Calculated properties

PET-OMat-S (machine-learned potential) gives monoclinic WSMoO₉ (space group P2/m) (remark: without LO-TO splitting) an ω_max(Γ) of 884 cm⁻¹.
DFT-PBEsol gives cubic CoRu₃Si₈ (space group Pm-3m) a mean atomic volume of 14.2 A^3/atom.